Relaxed structures from a DFT study of the fcc Cu(111) / 7 atomic planes of N-terminated rock-salt TaN(111) / fcc Cu(111) junction

They can include metastable forms and reference structures, such as a clean host or a free molecule. Learned potentials proposed many of the starting structures, and made any amorphous part.

The stack (Cu130N36Ta27), relaxed in r2SCAN under constraints:
193
Lattice="9.1866 0 0 -4.5933 7.9558 0 0 0 41" pbc="T T F"
Cu 4.858 0.01 4.952
Cu 2.385 0.622 4.952
Cu -0.088 1.234 4.952
Cu 6.625 1.846 4.952
Cu 4.152 2.458 4.952
Cu 1.678 3.07 4.952
Cu -0.795 3.682 4.952
Cu 5.918 4.294 4.952
Cu 3.445 4.906 4.952
Cu 0.972 5.518 4.952
Cu -1.502 6.13 4.952
Cu 5.212 6.742 4.952
Cu 2.738 7.354 4.952
Cu 0.972 0.214 7.006
Cu 7.685 0.826 7.006
Cu 5.212 1.438 7.006
Cu 2.738 2.05 7.006
Cu 0.265 2.662 7.006
Cu 6.978 3.274 7.006
Cu 4.505 3.886 7.006
Cu 2.032 4.498 7.006
Cu -0.442 5.11 7.006
Cu -2.915 5.722 7.006
Cu 3.798 6.334 7.006
Cu 1.325 6.946 7.006
Cu -1.148 7.558 7.006
Cu 6.273 0.417 9.042
Cu 3.795 1.026 9.043
Cu 1.33 1.647 9.043
Cu 5.56 2.865 9.044
Cu -1.854 4.688 9.045
Cu 2.37 5.926 9.043
Cu -1.148 2.256 9.059
Cu 3.086 3.474 9.057
Cu 0.615 4.087 9.07
Cu 4.865 5.315 9.054
Cu -0.088 6.531 9.056
Cu -2.57 7.153 9.055
Cu 4.149 7.75 9.053
Cu 4.865 0.016 11.078
Cu 2.38 0.641 11.105
Cu -0.067 1.23 11.062
Cu 6.612 1.851 11.084
Cu 4.148 2.447 11.089
Cu 1.678 3.074 11.134
Cu -0.796 3.678 11.139
Cu 5.93 4.285 11.107
Cu 3.431 4.927 11.058
Cu 0.959 5.516 11.137
Cu -1.518 6.108 11.063
Cu 5.21 6.744 11.129
Cu 2.722 7.342 11.101
Cu -1.164 7.53 13.045
Cu 7.71 0.822 13.054
Cu 4.484 3.915 13.057
Cu 0.983 0.222 13.182
Cu 5.207 1.431 13.158
Cu 2.768 2.067 13.207
Cu 0.265 2.64 13.179
Cu 6.968 3.228 13.204
Cu 2.039 4.509 13.177
Cu -0.469 5.11 13.199
Cu -2.918 5.707 13.172
Cu 3.778 6.335 13.169
Cu 1.289 6.965 13.187
Ta 8.246 1.495 15.481
Ta 3.662 4.148 15.491
Ta -0.949 6.829 15.486
N 0.595 2.402 16.228
N 3.662 2.355 16.179
N 6.718 2.43 16.186
N -0.911 5.035 16.173
N 2.117 5.067 16.2
N 5.197 5.065 16.234
N -2.489 7.725 16.227
N 0.61 7.704 16.22
N 3.666 7.665 16.214
Ta 6.744 4.179 17.226
Ta 2.123 6.814 17.205
Ta 2.156 1.522 17.251
Ta 5.228 1.501 17.359
Ta 0.598 4.111 17.352
Ta 5.199 6.788 17.362
N 6.766 0.632 18.471
N 2.181 3.317 18.454
N 5.219 3.267 18.545
N -2.418 5.966 18.476
N 0.628 0.611 18.602
N 3.633 0.721 18.632
N -0.971 3.371 18.646
N 0.645 5.912 18.621
N 3.632 6.016 18.638
Ta 6.76 2.32 19.796
Ta 0.657 2.403 19.82
Ta 3.595 2.609 19.795
Ta 2.21 4.959 19.827
Ta 5.227 5.017 19.784
Ta -1.017 5.249 19.838
Ta 0.6 7.755 19.822
Ta -2.486 7.593 19.884
Ta 3.578 7.923 19.853
N 2.185 1.512 20.978
N 5.147 1.608 21.026
N 6.787 4.12 21.044
N 0.575 4.25 21.025
N 2.162 6.793 21.045
N 5.145 6.856 20.967
N 8.28 1.528 21.127
N 3.692 4.233 21.181
N -0.945 6.841 21.177
Ta 3.582 0.684 22.232
Ta -0.836 3.188 22.247
Ta 3.79 6.035 22.272
Ta 5.221 3.325 22.422
Ta 0.637 5.996 22.489
N 3.714 2.444 23.446
N 6.74 2.457 23.433
N -0.823 5.027 23.447
N 5.244 5.089 23.413
N 2.183 5.19 23.446
N 0.565 7.75 23.404
N 0.675 2.504 23.533
N -2.387 7.702 23.566
N 3.641 7.725 23.568
Ta 0.641 0.681 24.234
Ta 6.637 0.705 24.217
Ta 2.26 3.435 24.222
Ta -2.354 5.852 24.223
Cu 8.419 0.276 26.521
Cu 3.484 1.514 26.492
Cu 1.042 2.099 26.515
Cu -1.484 2.679 26.493
Cu 5.256 3.316 26.535
Cu 4.58 5.752 26.499
Cu -2.881 7.579 26.519
Cu 0.303 4.531 26.553
Cu 2.081 6.373 26.555
Cu -0.405 6.993 26.555
Cu 5.946 0.847 26.655
Cu 2.775 3.952 26.658
Cu -2.146 5.148 26.656
Cu 4.52 0.461 28.613
Cu 2.073 1.065 28.596
Cu -0.399 1.684 28.598
Cu 6.315 2.303 28.622
Cu 3.846 2.893 28.621
Cu 1.349 3.509 28.645
Cu -1.101 4.104 28.613
Cu 5.593 4.736 28.624
Cu 3.148 5.371 28.619
Cu 0.658 5.963 28.6
Cu -1.815 6.592 28.645
Cu 4.895 7.189 28.597
Cu 2.438 7.789 28.642
Cu 3.127 0.056 30.678
Cu 0.656 0.663 30.654
Cu 7.372 1.276 30.663
Cu 4.899 1.884 30.669
Cu 2.424 2.494 30.664
Cu -0.054 3.107 30.679
Cu 6.663 3.724 30.668
Cu 4.187 4.331 30.668
Cu 1.718 4.953 30.661
Cu -0.753 5.552 30.662
Cu -3.235 6.171 30.663
Cu 3.489 6.781 30.68
Cu 1.002 7.393 30.661
Cu 8.425 0.248 32.712
Cu 5.952 0.86 32.712
Cu 3.479 1.472 32.712
Cu 1.005 2.084 32.712
Cu -1.468 2.696 32.712
Cu 5.245 3.308 32.712
Cu 2.772 3.92 32.712
Cu 0.299 4.532 32.712
Cu -2.175 5.144 32.712
Cu 4.539 5.756 32.712
Cu 2.065 6.368 32.712
Cu -0.408 6.98 32.712
Cu -2.881 7.592 32.712
Cu 4.539 0.452 34.765
Cu 2.065 1.064 34.765
Cu -0.408 1.676 34.765
Cu 6.305 2.288 34.765
Cu 3.832 2.9 34.765
Cu 1.359 3.512 34.765
Cu -1.115 4.124 34.765
Cu 5.599 4.736 34.765
Cu 3.125 5.348 34.765
Cu 0.652 5.96 34.765
Cu -1.821 6.572 34.765
Cu 4.892 7.184 34.765
Cu 2.419 7.796 34.765

The stack (Cu130N36Ta27), relaxed in r2SCAN under constraints:
193
Lattice="9.1866 0 0 -4.5933 7.9558 0 0 0 41" pbc="T T F"
Cu 4.858 0.01 4.952
Cu 2.385 0.622 4.952
Cu -0.088 1.234 4.952
Cu 6.625 1.846 4.952
Cu 4.152 2.458 4.952
Cu 1.678 3.07 4.952
Cu -0.795 3.682 4.952
Cu 5.918 4.294 4.952
Cu 3.445 4.906 4.952
Cu 0.972 5.518 4.952
Cu -1.502 6.13 4.952
Cu 5.212 6.742 4.952
Cu 2.738 7.354 4.952
Cu 0.972 0.214 7.006
Cu 7.685 0.826 7.006
Cu 5.212 1.438 7.006
Cu 2.738 2.05 7.006
Cu 0.265 2.662 7.006
Cu 6.978 3.274 7.006
Cu 4.505 3.886 7.006
Cu 2.032 4.498 7.006
Cu -0.442 5.11 7.006
Cu -2.915 5.722 7.006
Cu 3.798 6.334 7.006
Cu 1.325 6.946 7.006
Cu -1.148 7.558 7.006
Cu 6.267 0.407 9.039
Cu 1.316 1.635 9.037
Cu 3.082 3.469 9.049
Cu 4.857 5.31 9.04
Cu 3.797 1.019 9.052
Cu -1.143 2.246 9.059
Cu 5.562 2.866 9.05
Cu 0.614 4.087 9.052
Cu -1.858 4.695 9.056
Cu 2.377 5.927 9.057
Cu -0.097 6.533 9.053
Cu -2.571 7.137 9.059
Cu 4.147 7.755 9.068
Cu 4.876 0.008 11.114
Cu 2.362 0.623 11.08
Cu -0.085 1.224 11.129
Cu 6.621 1.825 11.072
Cu 4.146 2.453 11.078
Cu 1.658 3.042 11.098
Cu -0.788 3.682 11.104
Cu 5.899 4.313 11.11
Cu 3.451 4.907 11.074
Cu 0.956 5.528 11.099
Cu -1.51 6.117 11.107
Cu 5.195 6.73 11.126
Cu 2.729 7.359 11.125
Cu 6.952 3.274 13.065
Cu 2.016 4.462 13.055
Cu -1.141 7.569 13.081
Cu 0.97 0.176 13.223
Cu 7.686 0.837 13.215
Cu 5.216 1.458 13.177
Cu 2.741 2.022 13.167
Cu 0.217 2.654 13.227
Cu 4.468 3.867 13.177
Cu -0.452 5.105 13.196
Cu -2.906 5.744 13.23
Cu 3.757 6.311 13.211
Cu 1.332 6.904 13.233
Ta 4.095 2.375 15.532
Ta 7.229 2.506 15.502
Ta 2.391 5.053 15.503
Ta -1.955 7.539 15.515
Ta 4.097 7.693 15.524
N 1.111 0.604 16.197
N 4.142 0.574 16.235
N 7.143 0.683 16.213
N 2.509 3.246 16.202
N 5.624 3.332 16.212
N 4.03 5.868 16.22
N -0.418 3.289 16.312
N -2.038 5.81 16.304
N 0.946 5.98 16.317
Ta -0.501 4.997 17.288
Ta 5.507 5.106 17.546
Ta 1.089 2.293 17.568
Ta 1.095 7.767 17.582
N 1.05 4.131 18.583
N -3.57 6.785 18.637
N 5.664 1.51 18.659
N -2.049 4.249 18.713
N -0.44 6.792 18.726
N -0.409 1.538 18.752
N 2.566 1.549 18.755
N 4.153 4.2 18.784
N 2.523 6.887 18.772
Ta 1.097 0.441 19.925
Ta 4.044 0.691 19.89
Ta 7.288 0.787 19.872
Ta 5.708 3.115 19.899
Ta 2.605 3.437 19.868
Ta 4.024 6.052 19.919
Ta -0.492 3.353 19.967
Ta 1.087 5.777 19.955
Ta -2.017 6.064 19.95
N 1.077 2.359 21.115
N 5.674 5.005 21.11
N 1.059 7.632 21.116
N 4.087 2.462 21.155
N -0.504 5.099 21.224
N 4.095 7.749 21.218
N 7.134 2.421 21.254
N 2.57 5.063 21.268
N -2.024 7.739 21.276
Ta -0.505 1.562 22.394
Ta 4.115 4.239 22.429
Ta -0.517 6.871 22.435
Ta 2.572 1.55 22.487
Ta -1.995 4.186 22.504
Ta 2.565 6.857 22.476
N 7.188 0.648 23.535
N 1.054 0.702 23.539
N 4.099 0.671 23.533
N -0.487 3.302 23.539
N 2.597 3.313 23.543
N 4.117 5.961 23.531
N 5.629 3.347 23.565
N -2 5.94 23.57
N 1.051 6.014 23.561
Ta 5.65 1.552 24.259
Ta 1.053 4.221 24.256
Ta -3.535 6.876 24.264
Cu 5.265 3.303 26.549
Cu -2.172 5.186 26.543
Cu 8.412 0.234 26.575
Cu 3.51 1.447 26.564
Cu 1.02 2.082 26.585
Cu -1.464 2.712 26.571
Cu 2.757 3.902 26.571
Cu 4.532 5.772 26.589
Cu 2.033 6.349 26.552
Cu -0.406 6.984 26.594
Cu 5.964 0.884 26.707
Cu 0.316 4.505 26.705
Cu -2.915 7.592 26.691
Cu 2.076 1.072 28.648
Cu -0.412 1.673 28.622
Cu 3.839 2.899 28.615
Cu -1.134 4.131 28.646
Cu 5.595 4.734 28.615
Cu 3.118 5.339 28.622
Cu 2.42 7.775 28.649
Cu 4.528 0.444 28.676
Cu 6.319 2.308 28.684
Cu 1.368 3.489 28.696
Cu 0.651 5.97 28.667
Cu -1.814 6.564 28.663
Cu 4.867 7.185 28.694
Cu 3.118 0.042 30.709
Cu 0.65 0.666 30.7
Cu 7.368 1.263 30.698
Cu 4.888 1.885 30.694
Cu 2.428 2.489 30.71
Cu -0.067 3.101 30.698
Cu 6.652 3.726 30.708
Cu 4.183 4.328 30.684
Cu 1.712 4.942 30.698
Cu -0.762 5.551 30.708
Cu -3.239 6.159 30.693
Cu 3.468 6.768 30.71
Cu 1.003 7.39 30.712
Cu 8.42 0.246 32.747
Cu 5.947 0.858 32.747
Cu 3.474 1.47 32.747
Cu 1 2.082 32.747
Cu -1.473 2.694 32.747
Cu 5.24 3.306 32.747
Cu 2.767 3.918 32.747
Cu 0.294 4.53 32.747
Cu -2.18 5.142 32.747
Cu 4.534 5.754 32.747
Cu 2.06 6.366 32.747
Cu -0.413 6.978 32.747
Cu -2.886 7.59 32.747
Cu 4.534 0.45 34.8
Cu 2.06 1.062 34.8
Cu -0.413 1.674 34.8
Cu 6.3 2.286 34.8
Cu 3.827 2.898 34.8
Cu 1.354 3.51 34.8
Cu -1.12 4.122 34.8
Cu 5.594 4.734 34.8
Cu 3.12 5.346 34.8
Cu 0.647 5.958 34.8
Cu -1.826 6.57 34.8
Cu 4.887 7.182 34.8
Cu 2.414 7.794 34.8

The stack (Cu130N36Ta27), relaxed in r2SCAN under constraints:
193
Lattice="9.1866 0 0 -4.5933 7.9558 0 0 0 41" pbc="T T F"
Cu 4.858 0.01 4.952
Cu 2.385 0.622 4.952
Cu -0.088 1.234 4.952
Cu 6.625 1.846 4.952
Cu 4.152 2.458 4.952
Cu 1.678 3.07 4.952
Cu -0.795 3.682 4.952
Cu 5.918 4.294 4.952
Cu 3.445 4.906 4.952
Cu 0.972 5.518 4.952
Cu -1.502 6.13 4.952
Cu 5.212 6.742 4.952
Cu 2.738 7.354 4.952
Cu 0.972 0.214 7.006
Cu 7.685 0.826 7.006
Cu 5.212 1.438 7.006
Cu 2.738 2.05 7.006
Cu 0.265 2.662 7.006
Cu 6.978 3.274 7.006
Cu 4.505 3.886 7.006
Cu 2.032 4.498 7.006
Cu -0.442 5.11 7.006
Cu -2.915 5.722 7.006
Cu 3.798 6.334 7.006
Cu 1.325 6.946 7.006
Cu -1.148 7.558 7.006
Cu 6.27 0.407 9.039
Cu 1.315 1.638 9.038
Cu 0.616 4.087 9.05
Cu 4.858 5.312 9.039
Cu -0.095 6.534 9.049
Cu 3.802 1.025 9.057
Cu -1.147 2.248 9.055
Cu 5.556 2.867 9.057
Cu 3.085 3.465 9.056
Cu -1.859 4.695 9.05
Cu 2.38 5.923 9.054
Cu -2.568 7.142 9.055
Cu 4.148 7.756 9.065
Cu 4.878 0.001 11.106
Cu 2.366 0.629 11.075
Cu -0.09 1.229 11.12
Cu 6.619 1.827 11.071
Cu 4.147 2.455 11.118
Cu 1.655 3.049 11.1
Cu -0.79 3.683 11.095
Cu 5.905 4.315 11.106
Cu 3.455 4.907 11.072
Cu 0.957 5.524 11.098
Cu -1.511 6.114 11.097
Cu 5.204 6.734 11.12
Cu 2.73 7.352 11.119
Cu 6.95 3.269 13.061
Cu 2.031 4.469 13.062
Cu -1.143 7.571 13.061
Cu 0.978 0.186 13.197
Cu 7.683 0.838 13.193
Cu 5.207 1.425 13.162
Cu 2.721 2.047 13.161
Cu 0.223 2.667 13.218
Cu 4.502 3.886 13.167
Cu -0.452 5.102 13.186
Cu -2.897 5.738 13.232
Cu 3.762 6.318 13.195
Cu 1.319 6.904 13.227
Ta 7.144 2.586 15.5
Ta 2.538 4.981 15.509
Ta -1.844 7.716 15.505
Ta 4.152 7.742 15.48
N 7.182 0.727 16.146
N 1.141 0.695 16.165
N 4.126 5.924 16.169
N 4.233 0.693 16.294
N 2.595 3.23 16.291
N -0.456 3.337 16.298
N 5.616 3.401 16.294
N -1.955 5.977 16.274
N 1.099 5.989 16.275
Ta 4.156 2.426 17.262
Ta 0.98 2.378 17.415
Ta -0.405 5.099 17.375
Ta 1.212 7.738 17.444
Ta 5.667 5.232 17.471
N 1.112 4.18 18.541
N 5.701 1.592 18.566
N -3.52 6.901 18.617
N -0.384 6.873 18.585
N 2.614 1.641 18.697
N 4.175 4.211 18.667
N -2.013 4.318 18.688
N -0.379 1.605 18.767
N 2.575 6.925 18.801
Ta 1.163 0.539 19.895
Ta 4.194 0.616 19.874
Ta 7.243 0.863 19.851
Ta 5.67 3.22 19.944
Ta -0.47 3.465 19.921
Ta 2.562 3.542 19.899
Ta 1.071 5.863 19.901
Ta 4.16 6.018 19.898
Ta -1.939 6.175 19.893
N 4.104 2.476 21.027
N 5.742 5.113 20.995
N 1.11 2.44 21.098
N 1.144 7.718 21.107
N 4.143 7.825 21.127
N 7.21 2.489 21.23
N 2.651 5.136 21.178
N -0.484 5.164 21.21
N -1.98 7.857 21.254
Ta 2.65 6.804 22.323
Ta 2.745 1.703 22.38
Ta -2.081 4.298 22.351
Ta -0.464 6.938 22.42
Ta -0.43 1.656 22.534
N 4.181 0.744 23.496
N 7.295 0.68 23.501
N 1.131 0.851 23.502
N -0.509 3.387 23.504
N -1.966 6.046 23.521
N 1.087 6.06 23.521
N 2.582 3.386 23.627
N 4.192 6.114 23.626
N 5.728 3.356 23.651
Ta 5.768 1.497 24.294
Ta 0.975 4.322 24.291
Ta 4.163 4.297 24.315
Ta -3.406 7.056 24.285
Cu 8.399 0.246 26.625
Cu 3.492 1.468 26.579
Cu 0.994 2.089 26.638
Cu -1.489 2.708 26.631
Cu 5.222 3.291 26.606
Cu 2.737 3.945 26.599
Cu -2.197 5.185 26.564
Cu 4.546 5.764 26.595
Cu 2.018 6.352 26.563
Cu -0.428 6.989 26.609
Cu 5.952 0.862 26.738
Cu 0.265 4.518 26.733
Cu -2.911 7.619 26.728
Cu 4.504 0.451 28.702
Cu 2.059 1.083 28.693
Cu -0.432 1.677 28.676
Cu 6.284 2.306 28.725
Cu 3.805 2.903 28.677
Cu 1.349 3.505 28.723
Cu -1.163 4.132 28.688
Cu 5.578 4.736 28.675
Cu 3.104 5.355 28.673
Cu 0.632 5.975 28.696
Cu -1.836 6.565 28.696
Cu 4.853 7.181 28.718
Cu 2.404 7.773 28.691
Cu 3.098 0.046 30.745
Cu 0.63 0.668 30.738
Cu 7.345 1.266 30.739
Cu 4.862 1.886 30.741
Cu -0.088 3.108 30.738
Cu 4.16 4.333 30.73
Cu 1.689 4.948 30.74
Cu -0.783 5.555 30.745
Cu -3.258 6.166 30.739
Cu 0.981 7.394 30.745
Cu 2.399 2.495 30.757
Cu 6.631 3.726 30.755
Cu 3.451 6.777 30.755
Cu 8.395 0.247 32.789
Cu 5.922 0.859 32.789
Cu 3.449 1.471 32.789
Cu 0.975 2.083 32.789
Cu -1.498 2.695 32.789
Cu 5.215 3.307 32.789
Cu 2.742 3.919 32.789
Cu 0.269 4.531 32.789
Cu -2.205 5.143 32.789
Cu 4.509 5.755 32.789
Cu 2.035 6.367 32.789
Cu -0.438 6.979 32.789
Cu -2.911 7.591 32.789
Cu 4.509 0.451 34.842
Cu 2.035 1.063 34.842
Cu -0.438 1.675 34.842
Cu 6.275 2.287 34.842
Cu 3.802 2.899 34.842
Cu 1.329 3.511 34.842
Cu -1.145 4.123 34.842
Cu 5.569 4.735 34.842
Cu 3.095 5.347 34.842
Cu 0.622 5.959 34.842
Cu -1.851 6.571 34.842
Cu 4.862 7.183 34.842
Cu 2.389 7.795 34.842

The stack (Cu130N36Ta27), relaxed in r2SCAN under constraints:
193
Lattice="9.1866 0 0 -4.5933 7.9558 0 0 0 41" pbc="T T F"
Cu 4.858 0.01 4.952
Cu 2.385 0.622 4.952
Cu -0.088 1.234 4.952
Cu 6.625 1.846 4.952
Cu 4.152 2.458 4.952
Cu 1.678 3.07 4.952
Cu -0.795 3.682 4.952
Cu 5.918 4.294 4.952
Cu 3.445 4.906 4.952
Cu 0.972 5.518 4.952
Cu -1.502 6.13 4.952
Cu 5.212 6.742 4.952
Cu 2.738 7.354 4.952
Cu 0.972 0.214 7.006
Cu 7.685 0.826 7.006
Cu 5.212 1.438 7.006
Cu 2.738 2.05 7.006
Cu 0.265 2.662 7.006
Cu 6.978 3.274 7.006
Cu 4.505 3.886 7.006
Cu 2.032 4.498 7.006
Cu -0.442 5.11 7.006
Cu -2.915 5.722 7.006
Cu 3.798 6.334 7.006
Cu 1.325 6.946 7.006
Cu -1.148 7.558 7.006
Cu 6.26 0.405 9.046
Cu 1.326 1.631 9.045
Cu -1.147 2.253 9.038
Cu 5.555 2.867 9.045
Cu 3.086 3.465 9.049
Cu 0.621 4.086 9.043
Cu 4.853 5.316 9.028
Cu 2.378 5.924 9.047
Cu 3.801 1.023 9.066
Cu -1.854 4.706 9.052
Cu -0.097 6.538 9.06
Cu -2.56 7.147 9.064
Cu 4.146 7.759 9.052
Cu 4.866 -0.001 11.137
Cu 2.381 0.625 11.116
Cu -0.099 1.24 11.087
Cu 6.624 1.837 11.052
Cu 4.148 2.461 11.112
Cu 1.659 3.051 11.097
Cu -0.783 3.683 11.078
Cu 5.895 4.316 11.073
Cu 3.447 4.905 11.064
Cu 0.963 5.518 11.092
Cu -1.507 6.123 11.133
Cu 5.196 6.733 11.092
Cu 2.732 7.356 11.105
Cu 6.95 3.302 13.028
Cu 0.954 0.192 13.12
Cu 5.23 1.442 13.136
Cu 2.027 4.47 13.074
Cu -1.144 7.568 13.146
Cu 7.685 0.842 13.178
Cu 2.723 2.057 13.156
Cu 0.227 2.652 13.216
Cu 4.498 3.878 13.16
Cu -0.442 5.086 13.171
Cu -2.922 5.73 13.174
Cu 3.772 6.302 13.169
Cu 1.335 6.905 13.197
Ta 7.163 2.54 15.405
Ta 4.26 7.7 15.41
Ta 2.517 4.95 15.516
N 7.238 0.678 16.119
N 1.128 0.679 16.226
N -0.471 3.302 16.241
N 5.616 3.357 16.229
N 4.119 5.895 16.163
N 2.597 3.195 16.3
N 1.047 5.95 16.295
N 4.196 0.591 16.411
N -1.989 5.917 16.364
Ta -2.005 7.676 17.142
Ta 4.208 2.431 17.208
Ta 1.338 7.73 17.243
Ta 0.935 2.416 17.446
Ta -0.447 4.978 17.368
Ta 5.6 5.13 17.45
N 1.113 4.196 18.503
N -3.509 6.888 18.531
N 5.653 1.466 18.551
N 2.594 1.499 18.673
N 4.157 4.08 18.679
N -2.045 4.236 18.718
N -0.499 6.824 18.685
N -0.402 1.527 18.77
N 2.495 6.873 18.773
Ta 4.18 5.961 19.825
Ta 1.082 0.44 19.935
Ta 7.185 0.765 19.855
Ta 5.696 3.098 19.936
Ta -0.429 3.364 19.906
Ta 2.457 3.365 19.858
Ta 1.041 5.782 19.877
Ta 4.187 0.646 20.013
Ta -2.113 6.005 20.016
N 1.075 2.335 21.11
N 4.084 2.479 21.119
N 5.605 5.001 21.115
N 2.607 5.089 21.115
N 1.107 7.646 21.108
N 4.094 7.733 21.109
N 7.22 2.429 21.218
N -0.474 5.099 21.194
N -2.058 7.704 21.257
Ta 2.656 1.532 22.422
Ta -2.04 4.228 22.419
Ta -0.471 6.896 22.405
Ta -0.438 1.603 22.485
Ta 4.139 4.199 22.477
Ta 2.547 6.857 22.461
N 7.224 0.642 23.475
N 1.059 0.698 23.517
N 4.117 0.66 23.547
N -0.481 3.303 23.515
N 2.606 3.308 23.523
N -1.981 5.932 23.534
N 1.093 5.989 23.537
N 4.122 5.961 23.476
N 5.631 3.326 23.558
Ta -3.516 6.862 24.226
Ta 5.681 1.531 24.26
Ta 1.067 4.203 24.257
Cu 3.537 1.454 26.531
Cu -1.44 2.718 26.538
Cu 5.29 3.308 26.519
Cu 2.781 3.91 26.545
Cu -2.147 5.192 26.509
Cu 2.059 6.355 26.523
Cu 8.436 0.239 26.55
Cu 1.045 2.093 26.559
Cu 4.56 5.779 26.555
Cu -0.379 6.991 26.564
Cu -2.891 7.598 26.65
Cu 5.994 0.885 26.681
Cu 0.336 4.514 26.683
Cu 4.551 0.45 28.646
Cu 2.098 1.074 28.612
Cu -0.389 1.68 28.593
Cu 3.861 2.903 28.584
Cu -1.114 4.136 28.617
Cu 5.617 4.739 28.583
Cu 3.143 5.345 28.59
Cu 0.674 5.977 28.638
Cu -1.792 6.57 28.628
Cu 2.444 7.78 28.623
Cu 6.34 2.313 28.654
Cu 1.391 3.495 28.668
Cu 4.892 7.191 28.66
Cu 3.138 0.047 30.675
Cu 0.671 0.671 30.666
Cu 7.389 1.27 30.667
Cu 4.908 1.891 30.663
Cu 2.449 2.493 30.675
Cu -0.046 3.107 30.666
Cu 6.672 3.732 30.675
Cu 4.203 4.333 30.65
Cu 1.733 4.947 30.666
Cu -0.742 5.557 30.675
Cu -3.218 6.165 30.66
Cu 3.49 6.773 30.677
Cu 1.024 7.396 30.679
Cu 8.438 0.251 32.712
Cu 5.965 0.863 32.712
Cu 3.492 1.475 32.712
Cu 1.018 2.087 32.712
Cu -1.455 2.699 32.712
Cu 5.258 3.311 32.712
Cu 2.785 3.923 32.712
Cu 0.312 4.535 32.712
Cu -2.162 5.147 32.712
Cu 4.552 5.759 32.712
Cu 2.078 6.371 32.712
Cu -0.395 6.983 32.712
Cu -2.868 7.595 32.712
Cu 4.552 0.455 34.765
Cu 2.078 1.067 34.765
Cu -0.395 1.679 34.765
Cu 6.318 2.291 34.765
Cu 3.845 2.903 34.765
Cu 1.372 3.515 34.765
Cu -1.102 4.127 34.765
Cu 5.612 4.739 34.765
Cu 3.138 5.351 34.765
Cu 0.665 5.963 34.765
Cu -1.808 6.575 34.765
Cu 4.905 7.187 34.765
Cu 2.432 7.799 34.765
